Calculations on a (111)-oriented surface of Rb2CeMnO4 (rubidium cerium manganese oxide) (space group P2/m, monoclinic) with r²SCAN+U yield an anion-site hydrogen adsorption energy ΔE_ads of -0.30 eV.
Calculations on antisite Cu on the Mg sublattice (Cu_Mg) in Cu2MgIn2S5 (copper magnesium indium sulfide) (space group C2221, orthorhombic) with the study of a defect (r²SCAN, against HSE06's band edges) yield an E_f(defect) at E_F = (E_V + E_C)/2 for the most favorable chemical potentials of 0.10 eV.
Calculations on RaBa(O2)2 (space group Cmmm, orthorhombic) with r²SCAN+rVV10 yield a ρ_calc of 6.93 g/cm³, a formation energy with respect to competing phases of 8 meV atom⁻¹ and a crystal binding energy relative to isolated atoms of 4.65 eV/atom.
With r2SCAN, we obtain for interstitial P (P_i) in WCo7 intermetallic (space group P-6m2, hexagonal) (remark: with the framework broken) a binding energy of a single interstitial P atom of -0.86 eV.
Calculations on CdAlAsTe (space group R3m, rhombohedral) with r²SCAN+rVV10 yield a cell volume per atom of 27.9 Å^3/atom.
With r2SCAN, we obtain for a (001)-oriented surface of Mg2Ag6Ga3 intermetallic (space group P-1, triclinic) an E_surf of 0.88 J m-2.
Calculations on chalcopyrite CdSnP2 (space group I-42d) (face: (1 1 0)) with a search for surface states (r²SCAN) yield a theoretical portion of the bandgap spanned by surface states of 0.00 eV, a theoretical in-gap extent of occupied surface states above the bulk VBM of 0.00 eV and a theoretical energy depth to which empty surface states extend into the bandgap of 0.00 eV.
With HSE06, we obtain for vacancy-ordered double perovskite rubidium hexabromopalladate(IV) a theoretical electronic band gap of 1.30 eV.
With r2SCAN, we obtain for NdMnO4 (neodymium manganese oxide) (space group I41/amd, tetragonal) a bulk modulus B of 125 GPa.
Calculations on a (11-21)-oriented surface of 1T-germanium ditelluride with r²SCAN+rVV10 yield a workfunction of 4.93 eV.
With RPA, on RPBE's structures, we obtain for a (001)-oriented surface of Tb2NiIr intermetallic (space group P21/m, monoclinic) a CO adsorption energy (RPA) of -1.68 eV.
With r2SCAN, we obtain for Li2PbSiO4 (space group P3121, trigonal) a shear modulus μ of 39 GPa and an elastic modulus (E) of 102 GPa.
Calculations on a (0001)-oriented surface of indium sulphide (space group R-3c, rhombohedral) with r²SCAN+rVV10 yield an E_surf of 0.38 J m-2.
Calculations on a (10-17)-oriented surface of SrCu4As2 (strontium copper arsenide) (space group R-3m, rhombohedral) with RPBE yield a RPBE-calculated hydrogen adsorption energy ΔE_H* of -0.39 eV.
Calculations on ZrTiSi2 (zirconium titanium silicide) (space group Pmn21, orthorhombic) with PBEsol yield a formation energy of -0.92 eV/atom.
With r2SCAN, we obtain for Y3Pd2Au3 intermetallic (space group P-62m, hexagonal) a ρ_calc of 10.46 g/cm³, a formation energy with respect to competing phases of 14 meV atom⁻¹, a crystal binding energy relative to isolated atoms of 4.77 eV/atom and a total DOS at the Fermi energy of 0.62 per eV per atom.
With r2SCAN, we obtain for a (0001)-oriented surface of 1T-palladium diselenide (space group P-3m1, trigonal) (slab: large) an energy of oxygen adsorption with the regularized-restored SCAN (r²SCAN) functional of 2.308 eV.
With r2SCAN, we obtain for MnNi4Zn3 intermetallic (space group R-3m, rhombohedral) a shear modulus μ of 67 GPa and an elastic modulus (E) of 178 GPa.
With r2SCAN, we obtain for the (221) surface of Fe13Co3 (space group Pm-3m) an E_surf of 2.78 J m-2.
Calculations on Ba24Nb15O60(SeO4) (space group R3m, rhombohedral) with r2SCAN (remark: the magnetic order is undecided) yield a largest site-resolved magnetic moment of 0.22 Bohr magnetons and a saturation magnetization of 0.01 T.
With r2SCAN, we obtain for a (001)-oriented surface of Bi4InSe7 (bismuth indium selenide) (space group C2/m, monoclinic) a r2SCAN molecular adsorption energy of H2O of -0.44 eV.
Calculations on a (211)-oriented surface of CeFeB4 (cerium iron boride) (space group Pbam, orthorhombic) with RPBE yield a RPBE-calculated nitrogen adsorption energy ΔE_N* of -1.81 eV.
Calculations on Ba8Sr8Ca8WMo7O48 (space group F-43m, cubic) with HSE06 yield a theoretical electronic band gap of 3.48 eV.
Calculations on a (015)-oriented surface of BaNd2NiO5 (barium neodymium nickel oxide) (space group Immm, orthorhombic) with r²SCAN+U yield an E_surf of 0.97 J m-2.
Calculations on a (001)-oriented surface of DyScSb (dysprosium scandium antimonide) (space group P4/nmm, tetragonal) with r2SCAN yield an E_surf of 0.85 J m-2.
With r²SCAN+rVV10, we obtain for RhSbAs (space group P21/c) a ρ_calc of 8.48 g/cm³, a formation energy with respect to competing phases of -25 meV atom⁻¹ and a crystal binding energy relative to isolated atoms of 4.44 eV/atom. Experiment gives it a density of 8.55 g/cm³ (arsenopyrite, 298 K).
With r²SCAN+rVV10, we obtain for a (110)-oriented surface of Ag2PdP2O7 (space group C2/c, monoclinic) an EA (semi-local DFT) of 5.64 eV and an ionisation potential from a semi-local functional of 7.27 eV.
Calculations on ScTi2N2 (scandium titanium nitride) (space group Immm, orthorhombic) with r2SCAN yield a formation energy of -1.70 eV/atom.
With RPBE, we obtain for a (100)-oriented surface of TlAs (thallium arsenide) (space group C2/m, monoclinic) an E_surf of 0.00 J m-2.
Calculations on a (201)-oriented surface of CaMg3O4 (calcium magnesium oxide) (space group Cmmm, orthorhombic) with r2SCAN yield an ionisation energy of 4.86 eV.
With r2SCAN, we obtain for MgAl10O16 (magnesium aluminum oxide) (space group R3m, rhombohedral) a net magnetization of 0.00 μ_B/atom.
With r2SCAN, we obtain for Li2Y2B2TeO10 (space group P21/c, monoclinic) a formation energy of -2.65 eV/atom.